DFT results

With binary-encounter-Bethe (BEB) theory on Hartree-Fock orbitals with an ωB97M-V threshold, we obtain for gaseous Ta(NtBu)H2 (name: (tert-butylimido)dihydridotantalum) (remark: not checked against measurements; Hartree-Fock's electronic state may differ from DFT's) a total ionization cross section at an incident electron energy of 50 eV of 17.6 Å², a total ionization cross section at an incident electron energy of 70 eV of 18.5 Å², a total ionization cross section at an incident electron energy of 100 eV of 17.8 Å², a total ionization cross section at an incident electron energy of 200 eV of 14.0 Å², a total ionization cross section at an incident electron energy of 500 eV of 8.18 Å² and a total ionization cross section at an incident electron energy of 1000 eV of 4.95 Å².

With r²SCAN-D4//ωB97X-D3(BJ), we obtain for the gas-phase dissociative ionization e⁻ + GeH3(OiPr) → GeH3 + OiPr⁺ (rearranged) + 2 e⁻ (remark: not checked against measurements) a 0 K thermochemical limit for the reaction of 9.18 eV.

With optB86b-vdW on r²SCAN geometries, we obtain for lithium diffusion via vacancies in cubic Mo (space group Im-3m) (on Mo's site, paired with a vacancy of Mo) (remark: the same calculation in r2SCAN missed its lab check on differences between solutes) an activation energy of diffusion with equilibrium vacancies of 4.11 eV and an activation energy of diffusion at a fixed vacancy concentration of 1.21 eV.

Calculations on amorphous solid Ru45Ta30C25 (melt-quenched) with LDA on PBEsol geometries (remark: a learned potential made the glass) yield a N(EF) of 0.59 states/(eV atom).